First-principles data

Ta3BC3 in Imm2 | BEEF-vdW | average DOS within approximately ±0.2 eV of the Fermi level: 0.326 states/eV per atom